Calculated properties

r²SCAN molecular dynamics predicts that the recoil ejection of MoS from the surface of initially bare Mo(110), then modified (added S: 7.2 per nm²) (kick along the outward normal to the group MoS as a whole with ligands that it shared with its neighbours, which has 10 Mo-Mo, 1 Mo-S and 3 S-Mo bonds to the surface and whose Mo lies 1.72 Å below the highest atom, 0.84 nm² cell at 0 K, one trajectory after a recoil of 11.58 eV) has a greatest force pulling the MoS back of 5.13 eV/Å, a rise of the MoS at the greatest force of 0.560 Å, an angle of its flight from the normal (as the MoS comes clear) of 18 degrees, a kinetic energy of its lateral motion (as the MoS comes clear) of 0.09 eV, a kinetic energy of its rotation and vibration (as the MoS comes clear) of 0.04 eV and a kinetic energy of the slab (as the MoS comes clear) of 0.76 eV.